DFT results

At the PBEsol + Landauer transport level, S substituting for Al at the Σ5 (210)[001] symmetric tilt grain boundary in L12 Al3Sc (2.68 solute atoms per nm²) (remark: the same calculation in r2SCAN missed its lab check on pure metals' clean boundaries; the solute changed the boundary's structure; may not be converged) shows a ΔRA relative to the clean boundary of 0.48 fΩ m², an area-normalized resistance of 1.96 fΩ m², a mean electron reflectance of 53.2 % and a ballistic Landauer conductance per unit area of 0.2711 ×10¹⁵ S/m².
According to PBEsol + Landauer transport, cobalt impurity at the Σ5 (210)[001] symmetric tilt boundary in fcc copper (substituted for Cu, areal solute concentration 7.0 atoms/nm²) (remark: the same calculation in r2SCAN missed its lab check on pure metals' clean boundaries; the solute hardly binds there; the solute's site lies off the boundary plane; the functionals differ widely on the added resistance; what a magnetic solute adds depends strongly on the functional) has a ΔRA relative to the clean boundary of 0.484 fΩ m², an area-normalized resistance of 0.624 fΩ m², a mean electron reflectance of 42.0 % and a ballistic Landauer conductance per unit area of 0.6729 ×10¹⁵ S/m².
According to PBEsol + spin-orbit coupling + Landauer transport, S at the Σ3(112)[1-10] symmetric tilt GB in fcc Ir (substituted for Ir, areal solute concentration 2.76 atoms/nm²) (remark: the same calculation in r2SCAN missed its lab check on pure metals' clean boundaries; may not be converged) has a ΔRA relative to the clean boundary of 0.117 fΩ m², an area-normalized resistance of 0.718 fΩ m², a mean electron reflectance of 57.7 % and a ballistic Landauer conductance per unit area of 0.8037 ×10¹⁵ S/m².
At the r2SCAN + Landauer transport level, C solute at an asymmetric (10 -9 -1 7)/(5 -11 6 7) boundary (θ = 22°) in HCP Ru (lowest-lying configuration found, 3.37 solute atoms nm⁻²) (remark: this method missed its lab check on pure metals' clean boundaries) shows a ΔRA relative to the clean boundary of -0.011 fΩ m², an area-normalized resistance of 0.651 fΩ m², an average electron reflection coefficient, incident from the (10 -9 -1 7) grain of 50.3 %, an average electron reflection coefficient, incident from the (5 -11 6 7) grain of 51.4 % and a ballistic Landauer conductance per unit area of 0.7812 ×10¹⁵ S/m².
At the PBEsol + Landauer transport level, B at the Σ19 (116)[1-10] symmetric tilt grain boundary in bcc Mo (interstitial, 1.63 solute atoms per nm²) (remark: the same calculation in r2SCAN missed its lab check on pure metals' clean boundaries; may not be converged) shows a ΔRA relative to the clean boundary of -0.057 fΩ m², an area-normalized resistance of 0.763 fΩ m², a mean electron reflectance of 49.2 % and a ballistic Landauer conductance per unit area of 0.6455 ×10¹⁵ S/m².
According to PBEsol + Landauer transport, Al at the Σ11 (113)[1-10] symmetric tilt grain boundary in fcc Rh (substituting for Rh, 1.19 solute atoms per nm²) (remark: the same calculation in r2SCAN missed its lab check on pure metals' clean boundaries; may not be converged) has a ΔRA relative to the clean boundary of 0.052 fΩ m², an area-normalized resistance of 0.253 fΩ m², a mean electron reflectance of 37.3 % and a ballistic Landauer conductance per unit area of 1.473 ×10¹⁵ S/m².
According to PBEsol + Landauer transport, Co substituting for Al at the Σ3 (112)[1-10] symmetric tilt grain boundary in CsCl-type RuAl (areal solute density 1.15 atoms/nm²) (remark: the same calculation in r2SCAN missed its lab check on pure metals' clean boundaries; what a magnetic solute adds depends strongly on the functional; the functionals differ on the solute's moment; may not be converged) has a ΔRA relative to the clean boundary of 0.176 fΩ m², an area-normalized resistance of 0.798 fΩ m², a mean electron reflectance of 52.1 % and a ballistic Landauer conductance per unit area of 0.6533 ×10¹⁵ S/m².
At the LAK + Landauer transport level, P substituting for Ni at the Σ5 (210)[001] symmetric tilt grain boundary in CsCl-type NiAl (2.73 solute atoms per nm²) (remark: the same calculation in r2SCAN missed its lab check on pure metals' clean boundaries; may not be converged) shows a ΔRA relative to the clean boundary of 0.404 fΩ m², an area-normalized resistance of 1.25 fΩ m², a mean electron reflectance of 56.0 % and a ballistic Landauer conductance per unit area of 0.4461 ×10¹⁵ S/m².
At the PBEsol + Landauer transport level, Mg on Ti sites of the (011) twin boundary in the C54 polymorph of TiSi2 (solute loading 0.88 atoms nm⁻², a the shortest axis, c the longest) (remark: the same calculation in r2SCAN missed its lab check on pure metals' clean boundaries; may not be converged) shows a ΔRA relative to the clean boundary of 0.347 fΩ m², an area-normalized resistance of 1.13 fΩ m², a mean electron reflectance of 40.9 % and a ballistic Landauer conductance per unit area of 0.3615 ×10¹⁵ S/m².